Calculated properties

## pristine (010) facet of Pnma NiSi (smallest lattice constant b), surface Si atom (bonded to 4 Ni and Si, and to O of the adsorbate; level with the adsorbate-free surface's top heavy atom) beside intact adsorbed EtOH, at a coverage of 0.89/nm²
RPBE ΔSCF on r2SCAN+rVV10 geometries results
remark: its lab check passed, but had no case like this; the thin slab distorts; the surface is metastable, as it has a lower form
Si 2p3/2 BE (vs. E_F, one-point calibration to experiment): 100.08 eV
Si 2p3/2 chemical shift referenced to the substrate's own Si 2p3/2 line: 0.41 eV

## dried amorphous SiO2, with strained, exposed Si and 1.4 free OH per nm², surface Si atom (bonded to 3 O, and to O of the adsorbate; 1.5 Å below the adsorbate-free surface's top heavy atom) beside reacted HCOOH (split into CHO2 (on Si) and H (on O)), coverage 0.69 per nm²
HSE06 ΔSCF on r2SCAN+rVV10 geometries results
remark: its lab check passed, but had no case like this; one small patch, and a learned potential made the glass; the surface is metastable, as it has a lower form; other products may be lower
Si 2p3/2 XPS binding energy referred to the vacuum level of the surface before adsorption and calibrated to a single measured peak: 109.40 eV
Si 2p3/2 chemical shift referenced to the substrate's own Si 2p3/2 line: 0.55 eV

## bare Si(100), with buckled dimers (p(2×2)), surface Si atom (bonded to 3 Si, and to Al of the adsorbate; 0.2 Å below the adsorbate-free surface's top heavy atom) beside intact adsorbed AlMe2Cl, coverage 0.85 per nm²
PBEsol ΔSCF on r2SCAN+rVV10 geometries results
remark: its lab check passed, but had no case like this; partly dissociated, with a bond stretched by over 18%; at best metastable, as a reacted form is lower
Si 2p3/2 XPS binding energy referred to the vacuum level of the surface before adsorption and calibrated to a single measured peak: 104.05 eV
Si 2p3/2 chemical shift referenced to the substrate's own Si 2p3/2 line: -0.29 eV

## a-HfO2 (6.7 F/nm²), Si atom (bonded to N and 3 C) of intact adsorbed SiMe3(NMe2), at a coverage of 0.84/nm²
HSE06 ΔSCF on r2SCAN+rVV10 geometries results
remark: its lab check passed, but had no case like this; one small patch, and a learned potential made the glass; the surface is metastable, as it has a lower form
Si 2p3/2 XPS binding energy referred to the vacuum level of the surface before adsorption and calibrated to a single measured peak: 106.62 eV

## bare W(110) slab, Si atom (in C3H9Si; bonded to 3 C, and to 3 W of the surface) of reacted SiMe3Cl (split into C3H9Si (on W) and Cl (on W)), at a coverage of 0.88/nm²
PBEsol ΔSCF on r2SCAN+rVV10 geometries results
remark: its lab check passed, but had no case like this; other products may be lower
Si 2p3/2 BE (vs. E_F, one-point calibration to experiment): 99.95 eV

## amorphous Si3N4 with 4.3 NH2 and 4.3 NH per nm², surface Si atom (bonded to 3 N, and to F of the adsorbate; 1.8 Å below the adsorbate-free surface's top heavy atom; Si-N 1.73 to 1.76 Å, Si-adsorbate F 1.61 Å) beside reacted F2 (split into 2 × F (on Si)), coverage 0.86 per nm²
r2SCAN ΔSCF on r2SCAN+rVV10 geometries results
remark: its lab check passed, but had no case like this; one small patch, and a learned potential made the glass; the surface is metastable, as it has a lower form; other products may be lower
Si 2p3/2 XPS binding energy referred to the vacuum level of the surface before adsorption and calibrated to a single measured peak: 105.90 eV
Si 2p3/2 chemical shift referenced to the substrate's own Si 2p3/2 line: 0.67 eV
initial-state component of the Si 2p3/2 binding energy shift with respect to the substrate line: 0.41 eV
Si 2p3/2 core-level shift from the substrate line (final-state part only): 0.26 eV

## uncovered (111) face of CoSi2 with a terminal silicon–cobalt–silicon trilayer, surface Si atom (bonded to 3 Co, and to N of the adsorbate; 0.2 Å above the adsorbate-free surface's top heavy atom) beside intact adsorbed trisilylamine, at a coverage of 0.91/nm²
r2SCAN ΔSCF on r2SCAN+rVV10 geometries results
remark: its lab check passed, but had no case like this; at best metastable, as a reacted form is lower
Si 2p3/2 BE (vs. E_F, one-point calibration to experiment): 99.42 eV
Si 2p3/2 chemical shift referenced to the substrate's own Si 2p3/2 line: 0.03 eV
initial-state component of the Si 2p3/2 binding energy shift with respect to the substrate line: 0.18 eV
Si 2p3/2 core-level shift from the substrate line (final-state part only): -0.15 eV